First-principles data

| formula | symmetry | theory | average volume per atom [Å3/atom] |
|---|---|---|---|
| Rb₃TaTeSe₃ | R3m, #160 | r2SCAN+rVV10 | 36.4 |